adsorbed C6H6 on Si–Ti-terminated C54-TiSi2(131) (lattice constants ordered a < b < c) by r²SCAN+rVV10//rev-vdW-DF2 (remark: the same calculation in rev-vdW-DF2 missed its lab check on binding energies) -> harmonic-oscillator adsorption free energy at 10 Pa, 200 °C -0.20 eV, harmonic-oscillator adsorption free energy at 10 Pa, 300 °C 0.06 eV, harmonic-oscillator adsorption free energy at 10 Pa, 400 °C 0.31 eV